## tetragonal Rh2Ir (I4_1/amd, No. 141)
TM results
D(E) averaged from about 0.4 eV below to about 0.4 eV above EF: 1.232 states/eV per atom

## trigonal ordered HfSe1.75Te0.25 (P3m1, No. 156)
SOGGA results
D(E) averaged from about 0.4 eV below to about 0.4 eV above EF: 0.198 states/eV per atom

## trigonal SnZr4Se5Te5 (P3m1, No. 156), bismuth substituting for tellurium (site 5 of 5), 1 out of 15
r2SCAN+D3(BJ) results
D(E) averaged from about 0.4 eV below to about 0.4 eV above EF: 0.263 states/eV per atom

## hexagonal Sn3Ti5 (P6_3/mcm, No. 193), zirconium substituting for titanium (15-fold site), 1 out of 20
r2SCAN+SOC results
D(E) averaged from about 0.4 eV below to about 0.4 eV above EF: 0.818 states/eV per atom